Calculated properties

formula & case & theory & remark & mean Cl-Ge ICOHP for added chlorine bonded to 1 Ge [eV] & mean Cl-Ge bond order (ICOBI) for added Cl bonded to 1 Ge \\
\hline
Ge(111), with one H on each top Ge atom, after replacing 0.8 H per nm² by Cl & 1.25 nm² cell & r2SCAN+rVV10 & from a provisional projection & -5.84 & 0.83 \\